reaction TiCl* + H* → Ti* + HCl* on Al-terminated γ-TiAl(110) by optB88-vdW//rev-vdW-DF2 (remark: the same calculation in rev-vdW-DF2 missed its lab check; the top lies below the separated reactants or products) => E<sub>TS</sub> − E<sub>IS</sub>, with the reactants adsorbed separately as the initial state 2.56 eV
the gas-phase ligand exchange HfI4 + SiH2Cl2 → HfClI3 + SiH2ClI by r2SCAN-D4//ωB97X-D3(BJ) (remark: not checked against measurements) => H(products) − H(reactants) at 298 K -0.6 kJ mol⁻¹
Y-doped polar orthorhombic HfO<sub>2</sub> (Pca2₁) with Y on 6.25% of cation sites and charge-compensating vacancies on 1.56% of O sites, (111) layer biaxially strained by +3%, one Hf<sub>30</sub>Y<sub>2</sub>O<sub>63</sub> quasirandom cell, no configurational averaging by LDA (remark: not checked against measurements) => mean static relative permittivity at constant strain 26.6, film k value (static, out-of-plane, fixed strain) 24.7, ε<sub>∞</sub> (mean) 5.07, static dielectric tensor component ε<sub>11</sub> at fixed strain, with 1 along the long axis a 21.2, static dielectric constant along b at fixed strain 28.2, static dielectric constant parallel to the polarization axis c at constant strain 30.5
first intermediate in the aqueous cleavage of the B-N bond of B(OH)2-NHSiH3 (a cluster model of SiBN) by water (helped by H3PO4), 3 further explicit waters, etchant at 1 mol/L, associative path; at this point: adduct by ωB97M-V/SMD//B3LYP-D4 => B(central)–N(leaving) Wiberg index 0.62, net atomic charge of the boron centre from intrinsic atomic orbitals 0.87 e, charge of the departing N atom in the intrinsic atomic orbital basis -0.85 e